crystal	symmetry	system	method	harmonic mean of the directional hole effective masses [m0]
trigonal H2P2ZrO6	P-3, trigonal	sheet, 2 layers	TASK	2.737